Simulation summary

formula, case, method, remark, "minimum removal energy over the sites sampled, any ligands coming from the surface [eV]"
"Br adsorbed on clean Si(100)-p(2×2) with tilted dimers, 13.5 atoms/nm²", "removal of one surface atom as SiBr2(g), surface unit cell of 1.18 nm²", HSE06//r²SCAN+rVV10, "not checked against measurements; a rebuilt layer, which a real surface needn't reach; an upper bound", 1.03